First-principles data

[rev-vdW-DF2] bare Ni(111) surface, ordered monolayer of the phosphonic acid C18H39O3P (R-PO(OH)2 → RPO3H* + ½ H2, R = octadecyl), areal density 3.85 nm⁻², 1-molecule supercell (remark: this kind of calculation missed its lab check; such changes were mostly too negative): work function difference (coated minus uncoated) = -1.16 eV
[BEEF-vdW on rev-vdW-DF2 geometries] bare monoclinic ZrO2(-111), ordered monolayer of the thiol C6H5F9S (R-SH → RS* + H*, R = 1H,1H,2H,2H-perfluorohexyl, H* on a surface anion), 2.25 molecules per nm², 1 per cell (remark: this kind of calculation missed its lab check; such changes were mostly too negative): surface-dipole contribution to the work function change on coating (vacuum-level step, no band bending) = -0.33 eV
[BEEF-vdW on rev-vdW-DF2 geometries] bare Pt(111) surface, ordered monolayer of the phosphonic acid C10H6F17O3P (R-PO(OH)2 → RPO3* + H2, R = 1H,1H,2H,2H-perfluorodecyl), areal density 3.75 nm⁻², 1-molecule supercell (remark: this kind of calculation missed its lab check; such changes were mostly too negative): work function difference (coated minus uncoated) = 0.85 eV
[BEEF-vdW on rev-vdW-DF2 geometries] bare (101̄0) surface of GaN, ordered monolayer of the phosphonic acid C8H19O3P (R-PO(OH)2 → RPO3H* + H*, R = octyl, H* on a surface anion), areal density 2.43 nm⁻², 2-molecule supercell (remark: this kind of calculation missed its lab check; such changes were mostly too negative; protons moved, so the layer isn't quite the equation's product): surface-dipole contribution to the work function change on coating (vacuum-level step, no band bending) = 0.88 eV
[BEEF-vdW on rev-vdW-DF2 geometries] bare Re(0001) surface, ordered monolayer of the phosphonic acid C12H27O3P (R-PO(OH)2 → RPO3H* + ½ H2, R = dodecyl), areal density 3.81 nm⁻², 1-molecule supercell (remark: this kind of calculation missed its lab check; such changes were mostly too negative): work function difference (coated minus uncoated) = -2.24 eV
[r2SCAN+rVV10 on rev-vdW-DF2 geometries] bare (100) surface of TiN, ordered monolayer of the carboxylic acid C12H22O2 (R-COOH → RCOO* + ½ H2, R = undec-10-enyl), areal density 4.48 nm⁻², 2-molecule supercell (remark: this kind of calculation missed its lab check; such changes were mostly too negative): work function difference (coated minus uncoated) = 0.56 eV
[optB88-vdW on rev-vdW-DF2 geometries] clean rutile TiO₂ (110) surface, ordered monolayer of the thiol C6HF5S (R-SH → RS* + H*, R = pentafluorophenyl, H* on a surface anion), areal density 2.09 nm⁻², 2-molecule supercell (remark: this kind of calculation missed its lab check; sensitive to the slab's thickness; such changes were mostly too negative): surface-dipole contribution to the work function change on coating (vacuum-level step, no band bending) = 0.01 eV
[rev-vdW-DF2] clean rutile GeO₂ (110) surface, ordered monolayer of the thiol C10H5F17S (R-SH → RS* + H*, R = 1H,1H,2H,2H-perfluorodecyl, H* on a surface anion), areal density 2.8 nm⁻², 1-molecule supercell (remark: this kind of calculation missed its lab check; sensitive to the slab's thickness; such changes were mostly too negative): surface-dipole contribution to the work function change on coating (vacuum-level step, no band bending) = -0.75 eV
[rev-vdW-DF2] bare Ag(111) surface, ordered monolayer of the phosphonic acid C11H26NO3P (R-PO(OH)2 → RPO3H* + ½ H2, R = 11-aminoundecyl), areal density 4.63 nm⁻², 1-molecule supercell (remark: this kind of calculation missed its lab check; such changes were mostly too negative): work function difference (coated minus uncoated) = -1.64 eV
[rev-vdW-DF2] bare rutile SnO2(110), ordered monolayer of the sulfonic acid C10H5F17O3S (R-SO3H → RSO3* + H*, R = 1H,1H,2H,2H-perfluorodecyl, H* on a surface anion), 2.33 molecules per nm², 1 per cell (remark: this kind of calculation missed its lab check; sensitive to the slab's thickness; such changes were mostly too negative): surface-dipole contribution to the work function change on coating (vacuum-level step, no band bending) = -0.85 eV
[optB88-vdW on rev-vdW-DF2 geometries] bare Ir(111) surface, ordered monolayer of the sulfonic acid C18H38O3S (R-SO3H → RSO3* + ½ H2, R = octadecyl), areal density 4.49 nm⁻², 2-molecule supercell (remark: this kind of calculation missed its lab check; such changes were mostly too negative; noisy by about 0.05 eV): work function difference (coated minus uncoated) = -1.93 eV
[rev-vdW-DF2] bare Ru(0001) surface, ordered monolayer of the carboxylic acid C12H22O2 (R-COOH → RCOO* + ½ H2, R = undec-10-enyl), areal density 3.97 nm⁻², 1-molecule supercell (remark: this kind of calculation missed its lab check; such changes were mostly too negative): work function difference (coated minus uncoated) = -1.40 eV
[rev-vdW-DF2] bare Ta(110) surface, ordered monolayer of the alcohol C8H18O (R-OH → RO* + ½ H2, R = octyl), areal density 3.72 nm⁻², 2-molecule supercell (remark: this kind of calculation missed its lab check; such changes were mostly too negative): work function difference (coated minus uncoated) = -2.03 eV
[BEEF-vdW on rev-vdW-DF2 geometries] bare RuO2(110), ordered monolayer of the phosphonic acid C12H27O3P (R-PO(OH)2 → RPO3H* + H*, R = dodecyl, H* on a surface anion), 3.4 molecules per nm², 2 per cell (remark: this kind of calculation missed its lab check; r2SCAN+rVV10's magnetism here may be an artefact; such changes were mostly too negative; a proton has passed between the heads, so the equation gives their average form; without spin, though the layer may be magnetic): work function difference (coated minus uncoated) = -0.33 eV
[rev-vdW-DF2] bare Al(111) surface, ordered monolayer of the amine C8H19N (R-NH2 → RNH2*, R = octyl), areal density 3.63 nm⁻², 1-molecule supercell (remark: this kind of calculation missed its lab check; such changes were mostly too negative; a thicker slab binds a little more weakly): work function difference (coated minus uncoated) = -2.40 eV